{"formula": "InP", "case": "P_In center, q = +2", "xc": "DFT-r2SCAN", "Bader charge of P (one atom 0.0 Å from the defect's centre) [e]": 0.09, "Bader charge of P (mean over 4 atoms 2.2 Å from the defect's centre) [e]": -0.54, "Bader charge of In (mean over 11 atoms 4.1 Å from the defect's centre) [e]": 0.82}